Calculated properties

Compound	Case	Method	Remark	Surface reaction energy ΔE, each adsorbate in its own cell [eV]
Ni(acac)2* → Ni(acac)* + acac* on Ni(111)	acac: acetylacetonate	RPBE//rev-vdW-DF2	this method puts whole depositions too far uphill	-0.87